At the DFT-PBE level, CdZnSnGeO6 (R3) shows an alloy formation enthalpy from the R3 parent compounds CdZnSn2O6 and CdZnGe2O6 of 15.72 meV/atom.